When a 5-atom Mn cluster on bare monoclinic HfO2(-111) (lowest form found, unreacted with the surface) is calculated with DFT-PBEsol (remark: the same calculation in r2SCAN+rVV10 missed its lab check), the binding energy per atom against free atoms (positive if bound) is 2.65 eV and the energy to split into adsorbed clusters of 3 and 2 atoms is 2.71 eV.
When a 2-atom Ni cluster on α-cristobalite SiO2(101) with 4.9 single silanols per nm² (lowest form found, unreacted with the surface) is calculated with rev-vdW-DF2 (remark: the same calculation in r2SCAN+rVV10 missed its lab check; rests on an intact structure that is metastable against reacting with the surface; the program warned about an electronic state), the binding energy per atom against free atoms (positive if bound) is 1.99 eV.
We ran DFT-PBEsol on monolayer MoS2 with an adsorbed Sn_5 cluster (lowest form found, unreacted with the surface) (remark: the same calculation in r2SCAN+rVV10 missed its lab check; the program warned about an electronic state) and found that its binding energy per atom against free atoms (positive if bound) is 2.82 eV.
When a 6-atom Ta nanocluster on the CH3-capped Si(111) surface, one CH3 per top Si atom (lowest form found, unreacted with the surface) is calculated with HSE06+D3(BJ)//r2SCAN+rVV10 (remark: the same calculation in r2SCAN+rVV10 missed its lab check), the binding energy per atom against free atoms (positive if bound) is 4.65 eV.